r2SCAN meta-GGA run on Mo3V8 [C2/m] finished: interband ε2 at 3 eV = 23, interband ε2 at 5 eV = 13
r2SCAN meta-GGA run on AlCuNiCo [F-43m] finished: interband ε2 at 0.5 eV = 61, interband ε2 at 0.75 eV = 47, interband ε2 at 1 eV = 45, interband ε2 at 1.25 eV = 37, interband ε2 at 1.5 eV = 25, interband ε2 at 2 eV = 15
r2SCAN meta-GGA run on ScPt [Cmcm] finished: interband ε2 at 0.5 eV = 47, interband ε2 at 0.75 eV = 37, interband ε2 at 1 eV = 39, interband ε2 at 1.25 eV = 34, interband ε2 at 1.5 eV = 31, interband ε2 at 2 eV = 17
r2SCAN meta-GGA run on Cu2RhLa [Pmmn] finished: interband ε2 at 3 eV = 15, interband ε2 at 5 eV = 7.9
r2SCAN meta-GGA run on Al5Ni2Hf4 [P2/m] finished: interband ε2 at 3 eV = 17, interband ε2 at 5 eV = 8.9
r2SCAN meta-GGA run on Rh4YLaGe4 [P4/mmm] finished: interband ε2 at 0.5 eV = 53, interband ε2 at 0.75 eV = 33, interband ε2 at 1 eV = 30, interband ε2 at 1.25 eV = 22, interband ε2 at 1.5 eV = 18, interband ε2 at 2 eV = 16
r2SCAN+rVV10 run on Bi3Sr6O2 [I4/mmm] finished: interband ε2 at 3 eV = 3.8, interband ε2 at 5 eV = 7.5
r2SCAN meta-GGA run on In5Cu2Ca [Immm] finished: interband ε2 at 0.5 eV = 46, interband ε2 at 0.75 eV = 52, interband ε2 at 1 eV = 49, interband ε2 at 1.25 eV = 55, interband ε2 at 1.5 eV = 50, interband ε2 at 2 eV = 29